First-principles data

The Ru 3d photoelectron line of Ru7IrO16 (space group Immm) (reference: ruthenium, in space group 194) was studied in r2SCAN meta-GGA, where its XPS binding energy referenced to E_F equals 280.64 eV, its core-level ΔE_b equals 0.64 eV, its core-level shift in the initial-state approximation equals 0.67 eV and its relaxation contribution to the binding energy shift equals -0.04 eV.

Electrons in CaPtGe2 (space group Immm) was studied in HSE06 + spin-orbit coupling, where its Seebeck coefficient at 600 K and a carrier concentration of 1e+18 cm⁻³ equals -6 μV/K, its Seebeck coefficient at 600 K and a carrier concentration of 1e+19 cm⁻³ equals -6 μV/K, its Seebeck coefficient at 600 K and a carrier concentration of 1e+20 cm⁻³ equals -6 μV/K and its Seebeck coefficient at 600 K and a carrier concentration of 1e+21 cm⁻³ equals -2 μV/K.

Electron carriers in K5Te3 (space group I4/m) was studied in HSE06 + spin-orbit coupling, where its Seebeck coefficient at room temperature and a carrier concentration of 1e+18 cm⁻³ equals -551 μV/K, its Seebeck coefficient at room temperature and a carrier concentration of 1e+19 cm⁻³ equals -352 μV/K and its Seebeck coefficient at room temperature and a carrier concentration of 1e+20 cm⁻³ equals -143 μV/K.

CsNi2F6 (space group Fd-3m) was studied in r2SCAN+U, where its μ_0M equals 0.27 T and its P(E_F) equals 100 %.

Within r2SCAN+rVV10, BaSrZnP2 (space group Cmc21) (at 300 K) is found to have an upper cut-off frequency enclosing 50% of the integrated spectral thermal conductivity κ(ω) of 43 cm-1 and an upper cut-off frequency enclosing 90% of the integrated spectral thermal conductivity κ(ω) of 124 cm-1.

Within r2SCAN meta-GGA, Ga4SiO8 (space group C2/m) is found to have a Ga root mean square displacement (1D RMSD) at 0 K of 0.035 Å, a Si root mean square displacement (1D RMSD) at 0 K of 0.042 Å and an O root mean square displacement (1D RMSD) at 0 K of 0.052 Å.

Within r2SCAN+U, A-site-ordered perovskite YCu3Co4O12 (remark: without LO-TO splitting) is found to have an ω_max(Γ) of 700 cm-1.

MnAl2SeS3 (space group P1) (calculated at 600 K) was studied in r2SCAN meta-GGA, where its median mean free path of heat-carrying phonons equals 52 nm, its thermal-conductivity-weighted median phonon group velocity equals 2.9 km s⁻¹ and its median τ_ph (heat carriers) equals 17 ps.